DFT results

[PBEsol ΔSCF on r2SCAN+rVV10 geometries] clean Ru(0001), C atom (bonded to 2 H, N and C; C-N 1.45 Å, C-C 1.53 Å) of intact adsorbed Hf(NEtMe)4, coverage 0.63 per nm² (remark: its lab check passed, but had no case like this; the hole is probably overscreened in this small cell; a charge-transfer final state, so the main line may lie higher): core-level C 1s binding energy (from the Fermi level, calibrated to one measured line) = 286.06 eV
[a collision-limit estimate on ωB97M-V//PBE0-D3(BJ)] gas-phase reaction AuMe(NMe3) → AuMe + NMe3 (remark: not checked against measurements): log10 of an upper bound on the high-pressure rate constant in s⁻¹ (200 °C) = 3.0, log10 of an upper bound on the high-pressure rate constant in s⁻¹ (300 °C) = 5.5, log10 of an upper bound on the high-pressure rate constant in s⁻¹ (400 °C) = 7.3
[r2SCAN+rVV10] wurtzite-type AlN with charge-balanced vacancy concentrations of 4.17% on the cation sublattice and 4.17% on the N sublattice, stress-free, Al46N46 cell, uniform polarization reversal through the layered hexagonal structure: spontaneous polarization (half the charge switched along c) = 116.1 μC/cm², mean travel of the anions relative to the cations = 1.067 Å, effective charge of an anion over its travel = -2.98 e
[HSE06 (relaxed in HSE06)] H interstitial defect in a low-density amorphous InGaZnO₄ network (5.53 g cm⁻³) (remark: a learned potential made the glass; not checked against measurements; the RPA puts such levels lower in energy; some of its traps are shallow in r2SCAN, and may ionise in a larger cell): standard deviation over samples of the transition level (+1/-1, between each charge's most stable site) = 0.13 eV
[r2SCAN with HSE06 band edges] rhombohedral aluminium trifluoride, interstitial Cu (Cuᵢ) (remark: a lower state may be missing; less sure for a partly filled d or f shell; the host's gap may be too narrow): transition level above valence band (+1/0) = 8.92 eV, transition level below conduction band (+1/0) = 1.60 eV, transition level above valence band (0/-1) = 9.19 eV, transition level below conduction band (0/-1) = 1.33 eV
[RPBE//rev-vdW-DF2] reaction Ni(CH2CHCH)(Cp)* → Ni(Cp)* + CH2CHCH* on Ni/Si-terminated NiSi(111) (remark: this method puts whole depositions too far uphill): reaction energy (each species adsorbed separately) = -0.97 eV
[HSE06-D3(BJ)//r2SCAN+rVV10] GaF3(01-12) at its fivefold site, reaction Ga* + F* + HNMe2(g) → Ga(NMe2)* + HF(g) at a top Ga atom (originally bonded to 5 F), 2.01 nm² cell (remark: not checked against measurements; a state may be metastable; a structure isn't fully relaxed; its electronic state is in doubt): reaction energy of the ligand's uptake = 1.54 eV
[r2SCAN+rVV10] Si(111), with one H on each top Si atom, C atom (in C9H24HfN3; bonded to 3 H and N; one of 3 alike) of the adsorbed product of the step Si-H* + Hf(NEtMe)4 → Si-Hf(NEtMe)3* + HNEtMe, coverage 0.87 per nm² (remark: the product may have lower forms): bond length C-H = 1.10 Å, bond length C-N = 1.45 Å, height above the adsorbate-free surface's top heavy atom = 3.6 Å
[r2SCAN-D4/SMD//B3LYP-D4] Si–H bond scission by OH⁻(aq) in the SiGe model cluster Si(GeH₃)(OH)₂–H, 3 further explicit waters, etchant at 1 mol/L, associative path (remark: this method missed its lab check): Gibbs energy barrier at 25 °C (largest rise from the reactants or any minimum reached first) = 50.2 kJ/mol, log10 of the Eyring rate per bond in s⁻¹ (25 °C, 1 mol/L of etchant) = 4.0
[DFT-PBEsol] wz-GaN:Li,Zr with 12.5% Li and 25% Zr as percentages of all cation sites, stress-free, one quasi-random Ga30Zr12Li6N48 cell, single domain (remark: not checked against measurements): piezoelectric constant e33 = 2.87 C/m², piezoelectric constant e31 = -0.53 C/m², piezoelectric constant e15 = -0.22 C/m², piezoelectric constant e31,f of a clamped film = -2.36 C/m²
[transition-state theory on ωB97M-V//r2SCAN+rVV10] hydroxylated m-ZrO₂(-111) with 4.5 bridging OH/nm², reaction O-H* + Ru(EtCp)(NC4H4) → O-Ru(EtCp)* + pyrrole (Ru(EtCp)(NC4H4) = (ethylcyclopentadienyl)(pyrrolyl)ruthenium), 1.33 nm² cell, gas at 10 Pa (remark: r2SCAN+rVV10 missed its lab check on sticking probabilities; a higher saddle may lie on the way; a lower path may exist): Arrhenius activation energy of the reaction from the adsorbed state (250 °C) = 1.88 eV, log10 of the rate constant of the reaction from the adsorbed state in s⁻¹ (250 °C) = -4.1, log10 of the reverse rate constant in s⁻¹ (250 °C) = 3.7, log10 of the reaction probability per collision (250 °C) = -6.6
[ωB97M-V//ωB97X-D3(BJ)] reaction RuF₂(NH₂)(g) + e⁻ → RuF₂(g) + NH₂⁻(g) (remark: not checked against measurements; a ground state's spin is unsure): thermochemical threshold energy at 0 K = 1.47 eV
[r2SCAN-D4//ωB97X-D3(BJ)] gas-phase dissociative electron attachment e⁻ + CuF(vtms) → Cu(vtms) + F⁻, vtms: vinyltrimethylsilane (remark: not checked against measurements): thermochemical threshold energy at 0 K = 2.64 eV
[harmonic transition-state theory on RPBE//rev-vdW-DF2] CF₄* dissociation to CF₃* + F* at the (211) surface of iridium (remark: the barrier may be too low, as DFT didn't follow the whole path): log10 of the forward rate constant in s⁻¹ (200 °C) = -3.2, log10 of the forward rate constant in s⁻¹ (300 °C) = -0.2, log10 of the forward rate constant in s⁻¹ (400 °C) = 1.9, log10 of the backward rate constant in s⁻¹ (300 °C, per site at unit coverages) = -5.6, log10 of the reaction probability per collision from the gas (300 °C) = -15.9
[HSE06 on r2SCAN geometries] amorphous 2:3:1 indium-gallium-zinc oxide, O atom (bonded to 3 In; 3.50 Å from the defect) at an O vacancy (charge 0; the missing O was bonded to 1 In and 3 Ga; nearest metals In at 1.8 Å, Ga at 2.0 Å, Ga at 2.3 Å, Ga at 2.3 Å and Zn at 3.5 Å) (remark: such values missed their lab check; a learned potential made the glass; the sign means little, as η is near 1): quadrupole coupling C_Q of ¹⁷O = 5.40 MHz
[LAK on r2SCAN geometries] amorphous 1:3:6 indium-gallium-zinc oxide, Zn atom (bonded to 4 O; 2.23 Å from the defect) at an O vacancy (charge +2; the missing O was bonded to 2 In, 1 Ga and 1 Zn; nearest metals In at 2.0 Å, Zn at 2.2 Å, Ga at 2.3 Å, In at 2.7 Å and Zn at 3.3 Å) (remark: such values missed their lab check; a learned potential made the glass; includes a lasting rearrangement of the glass): quadrupole coupling C_Q of ⁶⁷Zn = 24.0 MHz
[optB88-vdW//rev-vdW-DF2] HCN(ads) on Si-terminated MoSi₂(112), tetragonal phase (remark: the same calculation in rev-vdW-DF2 missed its lab check; the surface itself rearranges): adsorption energy (negative if bound) = -1.60 eV, formation energy (against CH4(g), NH3(g) and H2(g)) = 1.49 eV
[transition-state theory on rev-vdW-DF2//r2SCAN+rVV10] amorphous Al2O3 with 7.2 OH per nm², WCl5 adsorbed on a full inhibitor layer of bis(dimethylamino)dimethylsilane (bound by SiMe2(NMe2)2 + H* → SiC4H12N* + C2H7N; 1.8 per nm²), 1.11 nm² cell, gas at 10 Pa (remark: not checked against measurements; it binds more strongly between the inhibitors; one patch of a glass that a learned potential made; rates may be too high at low temperature; the slab has a lower form; with estimated vibrations): log10 of the equilibrium fractional coverage by the intact molecule, ignoring reactions (400 °C) = -9.4
[r2SCAN+rVV10] W(110) with 8.0×10¹⁴ cm⁻² F adsorbed on the terrace, etch step *WF5 + *F → WF6(g) (the W is an adatom, and takes F from the terrace), 1.13 nm² cell (remark: not checked against measurements): reaction energy (to the separated products) = 3.55 eV, reaction energy (to the adsorbed products, before desorption) = 1.53 eV, desorption energy of the gaseous product = 2.03 eV
[r2SCAN+rVV10] isolated slab with 6 metal-atom layers built from bulk P21/c HfO₂ in the (100) orientation, 2×1 cell, bare (remark: not checked against measurements): mean cation Bader charge in cation layer 1 (counted from the surface, mean of both faces) = 2.57 e, mean cation Bader charge in cation layer 2 (counted from the surface, mean of both faces) = 2.64 e, mean cation Bader charge in cation layer 3 (counted from the surface, mean of both faces) = 2.65 e
[transition-state theory on rev-vdW-DF2//r2SCAN+rVV10] amorphous SiO2 with 4.1 OH per nm², reaction O-H* + TiCl4 → O-TiCl3* + HCl at a full inhibitor layer of bis(dimethylamino)dimethylsilane (bound by SiMe2(NMe2)2 + H* → SiC4H12N* + C2H7N; 2.1 per nm²), less one molecule per cell,, 1.45 nm² cell, gas at 10 Pa (remark: not checked against measurements; a higher saddle may lie on the way; an unconfirmed saddle; one patch of a glass that a learned potential made; the reference layer relaxed to a lower form; the slab has a lower form; with estimated vibrations): Arrhenius activation energy of the reaction from the adsorbed state (250 °C) = 0.46 eV, log10 of the rate constant of the reaction from the adsorbed state in s⁻¹ (250 °C) = 8.6, log10 of the reverse rate constant in s⁻¹ (250 °C) = 11.3, log10 of the reaction probability per collision (250 °C) = -5.6
[LAK on r2SCAN geometries] a-InGaO (In:Ga = 3:1), In atom (bonded to 6 O; 4.00 Å from the defect) at an O vacancy holding one H (charge -1; as H on metal; the missing O was bonded to 2 In and 1 Ga; nearest metals In at 2.0 Å, In at 2.0 Å, In at 3.4 Å, In at 3.4 Å and In at 3.5 Å) (remark: such values missed their lab check, which had only other elements; a learned potential made the glass; metals trap two of the electrons, and in HSE06 such forms are almost never as stable as charge +1): quadrupole coupling C_Q of ¹¹⁵In = 198 MHz
[DFT-PBEsol] the Σ59 (7-13)[11-2] symmetric tilt grain boundary in CsCl-type RuAl (remark: not checked against measurements; may depend on the cell's size): work of separation = 3.92 J/m²
[B3LYP-D4/C-PCM] the first transition state in the aqueous cleavage of the Si-O bond of Si(OH)3-OSi(OH)3 (a cluster model of SiO2) by OH⁻, 4 further explicit waters, etchant at 1 mol/L, associative path; at this point: Si-O forms and 2 H transfers: Si-O distance (bond to the leaving group) = 1.641 Å, magnitude of the imaginary frequency = 199 cm-1, Si-O distance (forming bond) = 2.139 Å, angle between the forming bond and the bond to the leaving group = 86 degrees